Calculated properties

the reaction SiF2N(CH3)2* → N(CH3)2* + SiF2* on Si-terminated IrSi(011) (axes b < a < c) by harmonic transition-state theory on rev-vdW-DF2 (remark: this method missed its lab check on barriers) -> log10(k1/s⁻¹), forward step, T = 200 °C 7.9, log10(k1/s⁻¹), forward step, T = 300 °C 8.9, log10(k1/s⁻¹), forward step, T = 400 °C 9.6, log10 of the reverse reaction rate per site in s⁻¹ at unit coverages and 300 °C 10.0
TiO2 (anatase, 24 f.u.) with 2 of the Ti sites occupied by La and 1 of the O sites vacant, most stable configuration found, fully relaxed cell, orthorhombic Pmm2, parent anatase axes with a ≤ b by PBEsol on r²SCAN+rVV10 geometries (remark: not checked against measurements; the anatase cell is partly reconstructed; its symmetry isn't settled) -> mean Born dynamical charge of titanium in the a direction 6.32 e, bb component of the Born effective charge tensor averaged over Ti sites 6.11 e, Born effective charge along c averaged over all Ti ions 5.46 e, mean Born dynamical charge of lanthanum in the a direction 4.16 e, bb component of the Born effective charge tensor averaged over La sites 4.23 e, Born effective charge along c averaged over all La ions 5.39 e
one N atom replacing one O atom in amorphous In-Ga-Zn oxide (In:Ga:Zn atomic ratio 2:1:1), O site originally coordinated by Ga (1.79 Å), Zn (1.93 Å) and In (2.08 Å) by HISS (remark: a learned potential made the glass; not checked against measurements, and a related check on crystals missed; a single hole may be bound too weakly; one site in one model) -> (+/0) thermodynamic transition level below the conduction band edge 1.18 eV, (0/-) thermodynamic transition level below the conduction band edge 0.14 eV, (+/0) thermodynamic transition level above the valence band edge 2.07 eV, (0/-) thermodynamic transition level above the valence band edge 3.11 eV
amorphous InGaZnO4 with an amorphous Al2O3 overlayer, In atom (bonded to 2 O at 2.15 to 2.18 Å and 1 Al at 2.68 Å; 1.3 Å from the defect's centre; 1.1 Å into the amorphous Al2O3 from the interface) at an O vacancy (charge 0; 2.0 Å into the amorphous Al2O3 from the interface) in a stack by r²SCAN ΔSCF on HSE06 geometries (remark: atoms' shifts narrowly missed their lab check; one small model of the interface; includes a wider rearrangement of the stack; the band offset between the layers probably has the wrong sign; not converged with the cell's size) -> In 3d core-electron binding energy shift (ΔCEBE), zeroed at the interior average of the amorphous InGaZnO4 film without the defect 0.17 eV
clean Si(001)-2×1, with one Ge atom in the nearest like top site that isn't bonded to the site, reaction GeH4(g) → GeH3* + H* (dissociative adsorption) at the two atoms of one dimer (bare Si and bare Si), 2.36 nm² cell by rev-vdW-DF2//r²SCAN+rVV10 (remark: r2SCAN+rVV10 missed its lab check on barriers) -> Ea from the adsorbed state 0.44 eV, ΔETS with reactants at infinite separation as reference -0.03 eV, reverse reaction barrier 2.12 eV, overall kinetic barrier (largest cumulative energy climb between any state and a later one) 0.44 eV
hexagonal niobium disilicide [No. 180], chemical (antisite) disorder, long-range atomic order 0.76, ordered limit 1, random limit 0 by r²SCAN on PBEsol geometries -> N(EF) 0.34 states/(eV atom), E − E_perfect per atom 0.251 eV atom⁻¹
β-Si3N4 [P63/m], P on Si's site next to P on Si's site, charge -1, spin 1/2, about C1 symmetry, nucleus: Si with 4 N at 1.73 to 1.75 Å, 2.88 Å from the atom with the most spin by DD-PBE0 on HSE06 geometries (remark: this charge is never the stable one; the isotropic part lacks core polarization) -> ²⁹Si Fermi contact term -29.6 MHz, anisotropic part b of the silicon-29 hyperfine interaction (where A∥ = a + 2b) -2.12 MHz
the aqueous cleavage of the Ge-S bond of Ge(OH)3-SGeH3 (a cluster model of sulfur-passivated germanium) by F⁻, 3 further explicit waters, etchant at 1 mol/L, associative path by ωB97M-V/SMD//B3LYP-D4 (remark: this method missed its lab check; the change with temperature is unreliable) -> Gibbs free energy barrier at 80 °C (largest rise from the reactants or any preceding minimum) 59.1 kJ/mol, log₁₀(k_TST/s⁻¹) per bond (80 °C, [etchant] = 1 M) 4.1
the aqueous cleavage of the Si-O bond of Si(OH)3-OAl(OH)2(H2O) (a cluster model of a silicate of Al) by acid hydrolysis with H3O⁺, 3 further explicit waters, etchant at 1 mol/L, associative path by r²SCAN-D4/SMD//B3LYP-D4 (remark: this method missed its lab check; the metal has fewer neighbors than in many solids, so may react far more easily than its film; the metal may hold too few waters; forms with a further bridge, which can be much lower, were left out) -> Gibbs free energy barrier at 25 °C (largest rise from the reactants or any preceding minimum) 73.8 kJ/mol, log₁₀(k_TST/s⁻¹) per bond (25 °C, [etchant] = 1 M) -0.1
bare W(110) surface, HfCl4 adsorbed on a full inhibitor layer of methanesulfonic acid (bound by MeSO3H → CH3SO3* + ½ H2; 6.1 per nm²), 1.48 nm² surface unit cell by transition-state theory on r²SCAN+rVV10 (remark: not checked against measurements; with estimated vibrations) -> Arrhenius activation energy of molecular desorption at 250 °C 1.04 eV, log10 A (s⁻¹), molecular desorption, 250 °C 18.3, log10 of the rate coefficient for molecular desorption in s⁻¹ at 150 °C 5.9, log10 of the rate coefficient for molecular desorption in s⁻¹ at 250 °C 8.3, log10 of the rate coefficient for molecular desorption in s⁻¹ at 350 °C 9.9
the gas-phase dissociative ionization e⁻ + Ru(O)H2 → RuH2 + O⁺ + 2 e⁻ by CCSD(T)//ωB97X-D3(BJ) (remark: not checked against measurements; some of this molecule's thresholds have a large triples correction) -> Eth (thermochemical, 0 K) 18.64 eV
gas-phase dissociative ionization e⁻ + TiEt → Ti⁺ + C2H5 + 2 e⁻ by ωB97M-V//ωB97X-D3(BJ) (remark: not checked against measurements; unsure, as CCSD(T) disagrees) -> Eth (thermochemical, 0 K) 8.41 eV